DFT results

Within DFT-r2SCAN, Al2 B2 Li1 in R-3m, rhombohedral is found to have a density of 2.30 g/cm^3, a formation energy with respect to competing phases of 70 meV atom⁻¹, a cohesive energy of 4.33 eV atom⁻¹ and a Fermi-level density of states of 0.25 per eV per atom.